When an O atom (bonded to 2 In, 1 Ga and 1 Zn; 2.93 Å from the defect) at an O vacancy holding two H (charge +2; as one H on metal and a hydroxyl; the missing O was bonded to 2 Ga and 1 Zn; nearest metals Ga at 1.9 Å, Ga at 1.9 Å, Zn at 2.6 Å, In at 3.6 Å and Ga at 3.8 Å) in amorphous InGaZnO4 with a low mass density of 5.24 g cm⁻³ is calculated with HSE06 on r2SCAN geometries (remark: such values missed their lab check; a learned potential made the glass), the quadrupole coupling C_Q of ¹⁷O is 2.88 MHz.